| compound | symmetry | theory | result |
|---|---|---|---|
| tetragonal PtGaAl4 | I41/amd, no. 141 | DFT-r2SCAN | electrons per atom (filled shells, Pt 5d) 9.0; band centre from the Fermi level (filled shells, Pt 5d) -4.81 eV; electrons per atom (filled shells, Ga 4s) 1.0; band centre from the Fermi level (filled shells, Ga 4s) -7.35 eV; electrons per atom (filled shells, Ga 4p) 2.7; band centre from the Fermi level (filled shells, Ga 4p) -3.65 eV |
| tetragonal MnNi7As2 | I4/mmm, no. 139 | DFT-r2SCAN | electrons per atom (filled shells, As 4p) 3.9; band centre from the Fermi level (filled shells, As 4p) -5.27 eV |
| monoclinic Pb2V3O9 | Cc, no. 9 | r2SCAN+U | electrons per atom (filled shells, Pb 6s) 1.9; band centre from the valence band top (filled shells, Pb 6s) -6.22 eV; electrons per atom (filled shells, Pb 6p) 0.8; band centre from the valence band top (filled shells, Pb 6p) -4.30 eV; electrons per atom (filled shells, V 3d) 2.9; band centre from the valence band top (filled shells, V 3d) -4.13 eV |
| orthorhombic Y6Ru5Cu | Immm, no. 71 | DFT-r2SCAN | electrons per atom (filled shells, Y 4d) 2.1; band centre from the Fermi level (filled shells, Y 4d) -1.86 eV; electrons per atom (filled shells, Ru 4d) 7.5; band centre from the Fermi level (filled shells, Ru 4d) -1.49 eV; electrons per atom (filled shells, Cu 3d) 9.7; band centre from the Fermi level (filled shells, Cu 3d) -3.09 eV |
| MoPd4Pt5 | P4/mmm | DFT-r2SCAN | electrons per atom (filled shells, Mo 4d) 5.1; band centre from the Fermi level (filled shells, Mo 4d) -3.24 eV; electrons per atom (filled shells, Pd 4d) 9.2; band centre from the Fermi level (filled shells, Pd 4d) -2.73 eV; electrons per atom (filled shells, Pt 5d) 8.9; band centre from the Fermi level (filled shells, Pt 5d) -3.45 eV |
| rhombohedral Li8Pb3 | R-3m, no. 166 | DFT-r2SCAN | electrons per atom (filled shells, Pb 6s) 1.6; band centre from the Fermi level (filled shells, Pb 6s) -8.47 eV; electrons per atom (filled shells, Pb 6p) 3.7; band centre from the Fermi level (filled shells, Pb 6p) -1.70 eV |
| orthorhombic Pd6GaAl | Cmmm, no. 65 | DFT-r2SCAN | electrons per atom (filled shells, Pd 4d) 9.3; band centre from the Fermi level (filled shells, Pd 4d) -2.77 eV; electrons per atom (filled shells, Ga 4s) 1.2; band centre from the Fermi level (filled shells, Ga 4s) -6.82 eV; electrons per atom (filled shells, Ga 4p) 2.0; band centre from the Fermi level (filled shells, Ga 4p) -3.85 eV |
| In2TeSe | I41/amd | r2SCAN+rVV10 | electrons per atom (filled shells, In 5s) 1.4; band centre from the Fermi level (filled shells, In 5s) -4.75 eV; electrons per atom (filled shells, In 5p) 1.5; electrons per atom (filled shells, Te 5s) 1.7; band centre from the Fermi level (filled shells, Te 5s) -11.87 eV; electrons per atom (filled shells, Te 5p) 4.2 |
| D019 WIr3 | - | DFT-r2SCAN | electrons per atom (filled shells, W 5d) 4.8; band centre from the Fermi level (filled shells, W 5d) -4.10 eV; electrons per atom (filled shells, Ir 5d) 7.8; band centre from the Fermi level (filled shells, Ir 5d) -4.23 eV |
| monoclinic MgCd2NpO6 | P21/c, no. 14 | r2SCAN+U | electrons per atom (filled shells, O 2p) 4.9; band centre from the valence band top (filled shells, O 2p) -2.15 eV |
| trigonal RbSrSbCl6 | P312, no. 149 | r2SCAN+rVV10 | electrons per atom (filled shells, Rb 4p) 6.0; band centre from the valence band top (filled shells, Rb 4p) -9.26 eV; electrons per atom (filled shells, Sb 5s) 2.0; band centre from the valence band top (filled shells, Sb 5s) -6.86 eV; electrons per atom (filled shells, Sb 5p) 1.9; electrons per atom (filled shells, Cl 3p) 5.6 |
| monoclinic Cr2Rh6Ir | C2/m, no. 12 | DFT-r2SCAN | electrons per atom (filled shells, Cr 3d) 4.9; band centre from the Fermi level (filled shells, Cr 3d) -2.32 eV; electrons per atom (filled shells, Rh 4d) 8.2; band centre from the Fermi level (filled shells, Rh 4d) -3.05 eV; electrons per atom (filled shells, Ir 5d) 7.8; band centre from the Fermi level (filled shells, Ir 5d) -3.64 eV |
| tetragonal ScHf2Pd3 | P4/mmm, no. 123 | DFT-r2SCAN | electrons per atom (filled shells, Sc 3d) 1.7; band centre from the Fermi level (filled shells, Sc 3d) -2.17 eV; electrons per atom (filled shells, Hf 5d) 2.9; band centre from the Fermi level (filled shells, Hf 5d) -2.87 eV; electrons per atom (filled shells, Pd 4d) 9.2; band centre from the Fermi level (filled shells, Pd 4d) -3.95 eV |
| cubic TiNb15 | Pm-3m, no. 221 | DFT-r2SCAN | electrons per atom (filled shells, Ti 3d) 2.7; band centre from the Fermi level (filled shells, Ti 3d) -1.17 eV; electrons per atom (filled shells, Nb 4d) 4.3; band centre from the Fermi level (filled shells, Nb 4d) -1.64 eV |
| Cr(BF4)2 | C2/c | r2SCAN+U | electrons per atom (filled shells, Cr 3d) 4.2; band centre from the valence band top (filled shells, Cr 3d) -1.38 eV; electrons per atom (filled shells, B 2p) 0.8; band centre from the valence band top (filled shells, B 2p) -8.18 eV; electrons per atom (filled shells, F 2p) 5.5; band centre from the valence band top (filled shells, F 2p) -5.96 eV |
| monoclinic C11H12N4O | C2/c, no. 15 | r2SCAN+rVV10 | electrons per atom (filled shells, C 2p) 2.7; band centre from the valence band top (filled shells, C 2p) -4.62 eV; electrons per atom (filled shells, H 1s) 0.6; band centre from the valence band top (filled shells, H 1s) -5.93 eV; electrons per atom (filled shells, O 2p) 4.8; band centre from the valence band top (filled shells, O 2p) -2.01 eV |